[PBE0-D3(BJ)/SMD//B3LYP-D4 with 12 explicit outer waters] reaction [Au(C2H5NO2)(OH)(H2O)2]²⁺ + C2H4NO2⁻ ⇌ [Au(C2H4NO2)2]⁺ + 3 H2O in aqueous solution, ligand, in any protonation state: glycinate (remark: the same calculation in ωB97M-V/SMD missed its lab check; the method's mean absolute error on like measurements is 3.3 log units; a structure keeps a stray imaginary mode): log10 of the binding constant at 25 °C = 17.5
[PBEsol on r2SCAN geometries] Ta2AlC in P6_3/mmc, vacancy-mediated La diffusion, substitutional on the Al site, paired with V_Al (remark: the same calculation in r2SCAN missed its lab check; an upper bound): activation energy of diffusion at a fixed vacancy concentration = 0.16 eV
[DFT-r2SCAN] α-Al2O3, C substituting for Al complexed with Y substituting for Al, charge +2, C1 symmetry, local vibrational mode: the highest of 3: share of the mode's kinetic energy (on the defect's C) = 0.75, share of the mode's kinetic energy (on an O 1.29 Å from the defect's C, the higher in share of 2 such) = 0.13, share of the mode's kinetic energy (on an O 1.29 Å from the defect's C, the lower in share of 2 such) = 0.10, angle of the motion from the c axis (for the defect's C) = 89 degrees
[r2SCAN + T-matrix and Boltzmann transport] zinc-blende GaP in F-43m, interstitial B, charge +1, no free-carrier scattering, 1e20 defects/cm³ (remark: this method missed its lab check on dopants that give free carriers; the defect's scattering is probably a little low): lattice thermal conductivity at 300 K (with only the defect's force-constant change, as if it had no mass) = 29.3 W/(m K)
[r2SCAN ΔSCF on r2SCAN+rVV10 geometries] (-111)-oriented monoclinic HfO2 after surface hydroxylation (2.3 × 10¹⁴ terminal and 2.3 × 10¹⁴ bridging OH groups/cm²), O atom (bonded to C; one of 3 alike) of intact adsorbed dicobalt hexacarbonyl tert-butylacetylene, θ = 0.76 nm⁻² (remark: its lab check passed, but had no case like this): initial-state part of the O 1s shift (relative to the substrate's own line) = 3.28 eV
[rev-vdW-DF2] Si(110) with adsorbed H covering the rest of the surface, band of the Ge-Cl stretch of Cl bonded to Ge (one mode per cell) at the reacting site after the step SiHCl3(g) → SiHCl2* + Cl* (at two bonded surface atoms (bare Ge and bare Ge)), cell area 1.3 nm² (remark: not checked against measurements; the product may have lower forms): infrared intensity (per cell, field normal to the surface) = 2.7 km/mol
[HSE06 on r2SCAN geometries] In-Ga-Zn oxide (amorphous, 10:1:1 metal atomic ratio), O atom (bonded to 4 In; 2.94 Å from the defect) at an O vacancy with one H 3.1 Å away (charge -1; as H on metal; the missing O was bonded to 4 In; the metals nearest to the vacant site are In at 1.7 Å, In at 1.9 Å, In at 2.2 Å, In at 3.1 Å and In at 3.7 Å) (remark: such values missed their lab check; a learned potential made the glass; it may ionize in a larger cell; metals trap two of the electrons, and in HSE06 such forms are almost never as stable as charge +1): quadrupole coupling C_Q of ¹⁷O = -2.94 MHz
[G0W0@ωB97X-D3(BJ)//ωB97X-D3(BJ)] gaseous CH, name: methylidyne (remark: not checked against measurements): binding energy of occupied level 1 (counted from the highest, with levels of like energy grouped) = 10.7 eV, binding energy of occupied level 2 (counted from the highest, with levels of like energy grouped) = 11.9 eV, binding energy of occupied level 3 (counted from the highest, with levels of like energy grouped) = 12.7 eV, binding energy of occupied level 4 (counted from the highest, with levels of like energy grouped) = 20.9 eV, binding energy of occupied level 5 (counted from the highest, with levels of like energy grouped) = 22.5 eV